tetragonal Ni2HfSi3 (I4/mmm, No. 139), (112) surface, no spin; DFT-r2SCAN; surface energy 2.01 J/m2
CuCdGaS3 (Cm), (010) surface; DFT-r2SCAN; surface energy 0.44 J/m2